DFT results

| compound | symmetry | theory | volume [Å³/atom] |
|---|---|---|---|
| CaNi3Cu2 | P6/mmm | r2SCAN meta-GGA | 13.8 |
| SrLuY3Si4 | Pmmn | r2SCAN meta-GGA | 24.7 |